Computed values

Formula; Case; Method; Remark; Vacuum-level shift ΔE_vac from the unmodified surface, with the slab-interior potential as reference [eV]
initially bare monoclinic HfO2(-111), after adsorbing 0.8 HBr per nm²; 1.31 nm² cell; rev-vdW-DF2//r2SCAN+rVV10; -; 0.14
AlN(10-10), with one OH on each top Al and one H on each top N, after adsorbing 1.1 HF per nm²; 0.93 nm² cell; RPBE//r2SCAN+rVV10; "a rebuilt layer, which a real surface needn't reach; the starting surface has a lower form"; -0.85
mono-H-terminated Si(100)-(2×1) (one H bonded to each dimer atom) following adsorption of 2.5 HCl per nm²; 1.18 nm² cell; r2SCAN+rVV10; "a rebuilt layer, which a real surface needn't reach; this method missed its lab check on level shifts"; 0.38
a rearranged form of fluorinated β-Ga2O3(010), with terminal F and bridging F, after adsorbing 5.8 HF per nm²; 1.37 nm² cell; rev-vdW-DF2//r2SCAN+rVV10; a rebuilt layer, which a real surface needn't reach; -1.76
amorphous SiO₂ with F (rearranged, 5.5 HF adsorbed per nm²); 1.45 nm² cell; r2SCAN+rVV10; "a rebuilt layer, which a real surface needn't reach; one patch of a glass that a learned potential made"; -0.19
F/NH-terminated β-Si₃N₄(0001) surface (6.0 F and 6.0 NH per nm²) after replacement of 4.0 N atoms per nm² with 3 F each; 1.50 nm² cell; RPBE//r2SCAN+rVV10; a rebuilt layer, which a real surface needn't reach; 1.21
TiO₂(110) (rutile, initially clean) following 1:2 O-to-Cl exchange of 1.7 O/nm²; 1.15 nm² cell; HSE06//r2SCAN+rVV10; "a rebuilt layer, which a real surface needn't reach; sensitive to the slab's thickness"; 0.74
a rearranged form of fluorinated monoclinic ZrO2(-111), with F, after replacing 4.5 O per nm² by 2 F each; 1.33 nm² cell; rev-vdW-DF2//r2SCAN+rVV10; a rebuilt layer, which a real surface needn't reach; -0.57
Br-substituted hydroxylated α-Al₂O₃(0001), initially 15.3 bridging OH per nm², with 5.1 per nm² of them replaced by Br; 1.37 nm² cell; RPBE//r2SCAN+rVV10; a rebuilt layer, which a real surface needn't reach; 3.67